DFT results

Task: estimate the r²SCAN result for Ba6Zn2Ga (Immm).
Answer: magnetization 0.018 T and spin polarisation at the Fermi level 1 %

Task: estimate the r²SCAN result for trigonal Sr3ScHf2O9 (P-3m1, no. 164).
Answer: magnetization 0.056 T and spin polarisation at the Fermi level -85 %

Q: What does r²SCAN give for orthorhombic Mn5Ru6Ge (Cmmm, no. 65)?
A: The magnetization is 1.11 T and the spin polarisation at the Fermi level is 65 %.

Q: What does r2SCAN+U give for CuSeO4·H2O (P-1)?
A: The magnetization is 0.12 T.

Task: estimate the r2SCAN+rVV10 result for RbCdRuCl6 (C2).
Answer: magnetization 0.045 T

Q: What does r²SCAN give for rhombohedral Cu3Se2 (R32, no. 155)?
A: The magnetization is 0.079 T and the spin polarisation at the Fermi level is -12 %.

Q: What does r2SCAN+U give for rhombohedral MnNpBr6 (R-3, no. 148)?
A: The magnetization is 0.37 T.

Q: What does r²SCAN give for tetragonal Hf3TaMn4 (P4/mmm, no. 123)?
A: The magnetization is 0.48 T and the spin polarisation at the Fermi level is -45 %.

Q: What does r2SCAN+U give for trigonal ZnCoPuO6 (P-31c, no. 163)?
A: The magnetization is 0.12 T.

Q: What does r²SCAN give for monoclinic La6PdAu2N (P21/c, no. 14)?
A: The magnetization is 0.020 T and the spin polarisation at the Fermi level is -6 %.

Task: estimate the r²SCAN result for tetragonal RhPd3Pt2 (P4/mmm, no. 123).
Answer: magnetization 0.36 T and spin polarisation at the Fermi level -18 %

Q: What does r²SCAN give for hexagonal Zr3Ti2Au3 (P63/mcm, no. 193)?
A: The magnetization is 0.13 T and the spin polarisation at the Fermi level is 36 %.

Q: What does r2SCAN+rVV10 give for C26H32Cl2MnN4O2 (P-1)?
A: The magnetization is 0.097 T.

Q: What does r²SCAN give for tetragonal WFeRh2 (P4/mmm, no. 123)?
A: The magnetization is 0.42 T and the spin polarisation at the Fermi level is -37 %.

Task: estimate the r²SCAN result for tetragonal Zr2CoRu (P4/mmm, no. 123).
Answer: magnetization 0.19 T and spin polarisation at the Fermi level 52 %

Q: What does r²SCAN give for triclinic FeCo4Ni7 (P-1, no. 2)?
A: The magnetization is 1.39 T and the spin polarisation at the Fermi level is -66 %.

Q: What does r2SCAN+U give for monoclinic Na4ZnMnO6 (C2, no. 5)?
A: The magnetization is 0.45 T.

Q: What does r²SCAN give for cubic Y12Fe6Sn (Im-3, no. 204)?
A: The magnetization is 0.22 T and the spin polarisation at the Fermi level is -11 %.

Q: What does r²SCAN give for trigonal Ba6Pd2Zn (P-31m, no. 162)?
A: The magnetization is 0.002 T and the spin polarisation at the Fermi level is 2 %.

Q: What does r2SCAN+rVV10 give for C26H24CuN6O6 (P-1)?
A: The magnetization is 0.019 T.

Q: What does r²SCAN give for Ba2CuN2 (I4/mmm)?
A: The magnetization is 0.11 T and the spin polarisation at the Fermi level is -100 %.

Task: estimate the r2SCAN+rVV10 result for LaYBi (Cmcm).
Answer: magnetization 0.10 T and spin polarisation at the Fermi level 34 %

Q: What does r²SCAN give for hexagonal EuReH9 (P63/mmc, no. 194)?
A: The magnetization is 0.85 T.

Task: estimate the r²SCAN result for Fe2Pd9Au (P4/mmm).
Answer: magnetization 0.64 T and spin polarisation at the Fermi level -54 %